Simulation summary

PBEsol gives NaZnSb (P63mc) a unit-cell edge length a of 4.566 angstrom, a unit-cell parameter c of 7.369 angstrom, a D_calc of 5.245 g/cc and a mean NN distance of 2.814 angstrom.

PET-MAD-S 1.6+D3(BJ) (machine-learned potential) gives In3Al2P5 (Imm2) a G_H of 36.14 GPa, a VRH Young's modulus of 92.92 GPa, a Poisson's ratio ν_H in the Hill approximation of 0.285, an empirical-model Hv of 5.457 GPa, a longitudinal sound velocity v_l (polycrystalline) of 5.507 km/s and a transverse sound velocity v_t of the polycrystalline aggregate of 3.017 km/s.

B3LYP+SOC gives BaAl2O4 (P6322) (remark: doubtful: the result may have an error that comes from the set-up or the analysis; without LO-TO splitting) an ω_max(Γ) of 956 1/cm.

HSE06 gives Rb2HfCl2I4 (No. 12) (ε_[100] = +0.5%, uniaxial) a maximum distance from Cl to its first-shell neighbors of 2.424 angstrom.

HSE06 predicts that In3BN3P (No. 156) (+2% isotropic strain within the (11-20) plane) has a computed E_gap of 0.0 eV.

r2SCAN gives K2BaS2 (No. 139) an effective mass of electrons of 0.58 m₀.

PET-MAD-S 1.6 (machine-learned potential) predicts that ordered Mg0.6Hg0.4Se (No. 119) has a formation energy of -1.0 eV/atom.

OFR2 gives MgTiRuIr (No. 216) a formation energy of -0.6 eV/atom.

PET-OMat-S (machine-learned potential) gives NbPtNi4 (No. 216) a bulk modulus K of 225 GPa.

r2SCAN+D3(BJ) gives PdZn (No. 12) a computed E_gap of 0.0 eV.

OFR2 predicts that NbMoRuPt (No. 47) has a N(E) within ~0.2 eV of E_F of 0.739 states/eV per atom and a mean Fermi velocity ⟨v_F⟩ of 5.761 10⁵ m/s.

HSE06 predicts that Sr2MgO2ClBr (No. 107) (remark: doubtful: it includes the strain energy of another functional's geometry) has a formation energy of -2.7 eV/atom.